Simulation summary

When Be on Ga's site next to Si on Ga's site in zinc-blende GaAs in F-43m (charge 0) is calculated with r²SCAN (remark: such values missed their lab check; one k-point can split like atoms by about 0.3 eV), the initial-state As 3d core-level binding energy shift relative to the pristine crystal for an atom 1.3 Å from the defect center is 0.12 eV, the As 3d core-electron binding energy shift ΔCEBE referenced to defect-free bulk (initial-state model, mean of 2 atoms at a distance of 3.0 Å from the defect centre) is -0.29 eV, the As 3d core-electron binding energy shift ΔCEBE referenced to defect-free bulk (initial-state model, mean of 2 atoms at a distance of 3.1 Å from the defect centre) is 0.35 eV, the initial-state As 3d core-level binding energy shift relative to the pristine crystal for an atom 4.1 Å from the defect center is -0.30 eV and the initial-state As 3d core-level binding energy shift relative to the pristine crystal for an atom 4.2 Å from the defect center is 0.39 eV.